Computed values

the gas-phase dissociation SeMeCl → SeMe + Cl by B2GP-PLYP-D3(BJ)//ωB97X-D3(BJ) (remark: not checked against measurements) => bond dissociation energy (BDE) at 0 K 2.54 eV